crystal	symmetry	system	theory	remark	electron affinity (semilocal DFT) [eV]	ionisation energy I at the semilocal level [eV]
(20-1) Ca2Cl3F surface	C2/m	-	r²SCAN+rVV10	-	2.29	7.78
(010) AlLi5Cl8 surface	Cmmm	-	r²SCAN+rVV10	-	1.71	7.74
monazite-type LaAsO4	P21/c	(011) surface	r²SCAN+rVV10	-	2.53	7.64
(100) CdMgLi2P2 surface	P-4m2	-	r²SCAN+rVV10	about 0.5 eV more on a face of like energy	2.69	4.37
(010) magnesium orthostannate surface	Imma	-	r²SCAN+rVV10	-	3.82	6.04
(001) scheelite-type calcium molybdenum oxide surface	-	-	r²SCAN	-	3.81	7.79
(111) dysprosium(III) oxide surface	Ia-3	-	r²SCAN	4f levels left out	1.74	6.23
(010) orthorhombic beryllium silicon nitride surface	Pna2_1	-	r²SCAN	-	1.24	7.05
NaLa2TaO6	P21/c	(011) surface	r²SCAN+rVV10	about 1.7 eV more on a face of like energy	0.05	4.59
MgSiO3	C2/c	(100) surface	r²SCAN	a learned potential puts a cut that couldn't be used 0.43 J/m² lower; the crystal distorts in a learned potential	2.23	7.25
(110) Sn6GeO8 surface	F-43m	-	r²SCAN+rVV10	-	3.47	5.12
CaMg2As2	P-3m1	(10-11) surface	r²SCAN+rVV10	-	2.19	3.74